First-principles data

Calculations on interstitial H in amorphous SnO2 (156-atom sample no. 6, Fermi level at the conduction band minimum, against ½H2) with r2SCAN (remark: a learned potential made the glass; not checked against measurements) yield a formation energy at the most stable site (charge +1) of -2.10 eV, a formation energy at the most stable site (charge -1, counting only the hydride at -1) of 0.60 eV and a formation energy at the most stable site (charge -1, as a hydroxyl beside two trapped electrons) of -0.70 eV.